crystal; space group; system; theory; remark; result
α-quartz germanium dioxide; P3_121, trigonal; Si at the Ge position next to F at the O position, charge 0, spin 1/2, about C1 symmetry, nucleus: F with 1 Si at 1.60 Å, part of the defect, 2.54 Å from the atom with the most spin; r2SCAN on HSE06 geometries; this charge is never the stable one; net spin within the atom's Voronoi cell 0.090 electrons
glassy InGaZnO4; -; "O atom (bonded to 1 In, 2 Ga and 1 Zn; 2.65 Å from the defect) at an O vacancy holding one H (charge -1; as H on metal; the missing O was bonded to 2 In and 1 Zn; nearest metals In at 1.8 Å, In at 1.9 Å, Zn at 2.2 Å, Ga at 2.8 Å and Ga at 3.0 Å)"; r²SCAN; "such values missed their lab check; a learned potential made the glass; the structure isn't a minimum in HSE06; it may ionize in a larger cell; metals trap two of the electrons, and in HSE06 such forms are almost never as stable as charge +1"; "¹⁷O quadrupole coupling constant (C_Q) -1.94 MHz; asymmetry parameter η of the electric field gradient tensor 0.46"
chlorinated (110) face of rutile-phase TiO2 carrying 2.6 terminally bound and 2.6 bridge-bonded chlorine atoms per nm²; -; etch step *TiCl + HF(g) → *TiCl-F + H (on 1 O) (HF splitting its H-F bond), cell area 1.15 nm²; r2SCAN+rVV10; "not checked against measurements; a barrierless path may exist; a higher saddle may lie on the way; includes the strain of a crowded layer; other bonds change too; sensitive to the slab's thickness; the product isn't quite the equation's; the saddle covers only a later part of the step; the saddle covers only part of the step; the saddle may be that of another motion"; backward reaction barrier 0.60 eV
titanium diboride; P6/mmm, hexagonal; interstitial vanadium diffusion; r²SCAN; -; "net atomic charge of V from Bader analysis, lowest-energy state 0.52 e; magnetic moment of V in the lowest-energy state 0 Bohr magnetons; defect relaxation volume in the ground state 18.4 Å^3; shortest V–Ti interatomic distance in the most stable configuration 1.76 Å; shortest V–B interatomic distance in the most stable configuration 2.02 Å"
SiH2Cl2 on H-terminated Ge(111), all top-layer Ge dangling bonds capped by H; -; molecular adsorbate, areal density 0.80 nm⁻²; r2SCAN+rVV10; -; "Bader charge on the adsorbate (net, positive for electron loss) -0.01 e; E_vac(after adsorption) − E_vac(before adsorption) -0.13 eV"
amorphous oxide of In and Ga in the atomic ratio 1:5; -; "O atom (bonded to 1 In and 2 Ga; 2.61 Å from the defect) at interstitial H (charge -1; as H on metal; nearest metals In at 1.8 Å, Ga at 2.5 Å, Ga at 2.7 Å, Ga at 2.9 Å and Ga at 3.0 Å)"; LAK on r2SCAN geometries; "such values missed their lab check; a learned potential made the glass; usually not the lowest form at this charge"; ¹⁷O quadrupole coupling constant (C_Q) 5.50 MHz
transition state of the gas-phase protolysis TiCpCl3 + CH3OH → Ti(CH3O)Cl3 + CpH; -; along the singlet reaction coordinate; ωB97X-D3(BJ); -; "magnitude of the imaginary vibrational frequency 1262 cm⁻¹; net charge of the first reactant fragment from Hirshfeld population analysis -0.11 e"
an SnS-type monolayer of SnSiTe2 (Si and Te above, Sn and Te below); -; relaxed from a polar start; PBEsol; "not checked against measurements; another form is lower than the polar one"; "valence band edge referenced to the upper vacuum level -4.219 eV; vacuum-aligned CBM (top-side vacuum reference) -3.697 eV"